First-principles data

Calculations on Hf$_{2}$Sc$_{2}$N$_{3}$ (C2/m, monoclinic) with MACE-MPA-0 (machine-learned potential) yield an enthalpy of formation of -1.67 eV per atom. With HSE06, we obtain for La2SnGe2 (P4/mbm) (remark: doubtful: it includes the strain energy of another functional's geometry) an enthalpy of formation of -0.89 eV per atom. With MACE-MPA-0 (machine-learned potential), we obtain for NiPd$_{2}$Te$_{2}$ (Ibam, orthorhombic) an enthalpy of formation of -0.34 eV per atom. Calculations on OsKRbO$_{2}$F$_{4}$ (Cm, monoclinic) with LDA (remark: doubtful: it includes the strain energy of another functional's geometry) yield an enthalpy of formation of -2.23 eV per atom. With MS0, we obtain for Cu2HgSiSeSTe2 (Cm) (remark: doubtful: it includes the strain energy of another functional's geometry) an enthalpy of formation of -0.19 eV per atom. With PBEsol, we obtain for GaAl$_{3}$Ir$_{2}$Zr$_{2}$ (Cm, monoclinic) an enthalpy of formation of -0.77 eV per atom. With PBEsol, we obtain for Cd$_{2}$AlGa$_{6}$Pd$_{6}$ (R$\bar{3}$, rhombohedral) an enthalpy of formation of -0.50 eV per atom. Calculations on ZnMg$_{5}$ (R32, rhombohedral) with LDA (remark: doubtful: it includes the strain energy of another functional's geometry) yield an enthalpy of formation of 0.01 eV per atom. With MACE-MPA-0+D3(BJ) (machine-learned potential), we obtain for K$_{4}$Si$_{2}$AsP$_{3}$ (Cm, monoclinic) an enthalpy of formation of -0.50 eV per atom. With SevenNet-0 (machine-learned potential), we obtain for CaRbCO$_{3}$F (P$\bar{6}$m2, hexagonal) an enthalpy of formation of -2.45 eV per atom. With optB88-vdW, we obtain for CuLaSTe (P2$_{1}$/c, monoclinic) (remark: doubtful: it includes the strain energy of another functional's geometry) an enthalpy of formation of -1.41 eV per atom. With PBEsol, we obtain for CoHfSi (Pnma, orthorhombic) an enthalpy of formation of -0.92 eV per atom.